DFT results

[r2SCAN meta-GGA] YZrGe, film, in (100) orientation,, thickness ≈ 8 Å, indices referred to the ordered cell: workfunction = 3.45 eV
[r2SCAN meta-GGA] PdAsO₄(110) surface (I4₁md), t_film = 6.9 Å: workfunction = 7.34 eV